DFT results

With r2SCAN meta-GGA, we obtain for MgBeO₂ (I4̄2d, no. 122) a compression modulus of 165 GPa.
With PET-OMat-S (machine-learned potential), we obtain for CuNi₂Mn₃ (P3m1, no. 156) a compression modulus of 172 GPa.
Calculations on Al₄In₂YGd (P4/mmm, no. 123) with DFT (PBEsol) yield a compression modulus of 72 GPa.
Calculations on Ag₂BeSiTe₃S (P1, no. 1) with MACE-MPA-0 (machine-learned potential) yield a compression modulus of 44 GPa.
With PET-OMat-S (machine-learned potential), we obtain for Zn₂Ca₃As₄ (C2/m, no. 12) a compression modulus of 51 GPa.
With DFT (PBEsol), we obtain for Tl2MnSiTe4 (I-42m) a compression modulus of 28 GPa.
Calculations on NbBa₃O₅ (Immm, no. 71) with MACE-MPA-0 (machine-learned potential) yield a compression modulus of 57 GPa.
Calculations on Ca2CdPBi (Cmc21) with MACE-MPA-0 (machine-learned potential) yield a compression modulus of 41 GPa.
With DFT (PBEsol), we obtain for In₅Ag (P4/mmm, no. 123) a compression modulus of 50 GPa.
With DFT (PBEsol), we obtain for Ni₅PdPt₄ (P4/mmm, no. 123) a compression modulus of 243 GPa.
With EAM (force field), we obtain for Co5Pt2 (C2/m) a compression modulus of 200 GPa.
Calculations on HgAl2O4 (P-42m) with MACE-MPA-0 (machine-learned potential) yield a compression modulus of 99 GPa.